First-principles data

- InTe2 [P-3m1, no. 164], biaxially strained by -1% in the (10-10) plane: HSEsol calculated energy gap 0.00 eV
- MoC (molybdenum monocarbide) [P63/mmc, no. 194]: DFT-PBEsol aggregate compressional wave velocity VP 7.288 km/s, transverse wave speed cT in a polycrystalline solid 3.376 km/s, Debye characteristic temperature from elastic data 498.4 K [experimental value: MoC (phase not stated): Debye temperature = 620 K]
- Cd3HgSTe3 [R3m, no. 160]: DFT-PBEsol density 7.864 g/cc, average nearest-neighbor distance ⟨dNN⟩ 2.902 Å, a-axis lattice constant 4.115 Å, cell length c 41.15 Å, average nearest-neighbor distance at the 6-coordinate Cd site 2.913 Å
- HfTa6P4 [P-6m2, no. 187]: MACE-MPA-0 (machine-learned potential) (remark: without LO-TO splitting) highest optical phonon frequency at Γ 433 1/cm
- BiAs7O12 [P1]: r²SCAN+D3(BJ) volume per atom 15.3 Å^3/atom
- MgZnGa2Al2O8 [Imm2], -0.5% biaxial strain in the (001) plane: DFT-HSE06 strong-absorption edge at α = 10 × 10⁴ cm⁻¹ 6.343 eV, R(589 nm) 7.181 %, refractive index at a wavelength of 589 nm 1.732, k (589 nm) 0.000, refractive index at a wavelength of 193 nm 1.957, k (193 nm) 0.163
- Mo3CAs [Cmcm, no. 63], biaxially strained by +1.5% in the (001) plane: DFT-r2SCAN maximum first-shell bond length around molybdenum 2.140 Å, strain perpendicular to the (001) plane -1.199 %
- Mn5Ni7 [Cmmm, no. 65]: MACE-MPA-0 (machine-learned potential) (remark: without LO-TO splitting) highest optical phonon frequency at Γ 201 1/cm
- Nb4PbC2 [R-3m, no. 166]: PET-MAD-S 1.6 (machine-learned potential) (remark: without LO-TO splitting) highest optical phonon frequency at Γ 580 1/cm
- PbSnTe2 [Amm2, no. 38]: vdW-DF2 (remark: doubtful: it includes the strain energy of another functional's geometry) formation energy from the elements -0.24 eV per atom
- NiCuAl4 [P3m1, no. 156]: optB88-vdW N(E) within ~0.2 eV of EF 0.345 states/eV per atom
- TiMnO4 [P21/c, no. 14], biaxially strained by +2% in the (001) plane: SevenNet-0 (machine-learned potential) volume per atom 10.5 Å^3/atom